Computed values

At the TASK level, a missing oxygen atom near the interface of o-Hf0.5Zr0.5O2(100) on a-SiO2 (3.0 Å into the orthorhombic Hf0.5Zr0.5O2 from interface 1) (remark: one site in one model; shallow levels aren't counted; a nearby site is lower; a lower state of another sort isn't counted) shows a stable charge with the Fermi level at the VBM of orthorhombic Hf0.5Zr0.5O2 of 2 e and a stable charge with the Fermi level at the CBM of orthorhombic Hf0.5Zr0.5O2 of -2 e.